DFT results

| Compound | Symmetry | Case | Functional | Remark | Result |
|---|---|---|---|---|---|
| NbMoAg2Al4 | Pmm2 | - | r²SCAN | - | near-Fermi-level density of states (DOS, window half-width ≈ 0.4 eV) 0.634 states/eV per atom |
| MgAuF5 | P-1 | neutral F vacancy (site 2 of 3), 28-atom cell | HSE06 | doubtful | calculated width of the largest electronic gap close to EF 2.855 eV |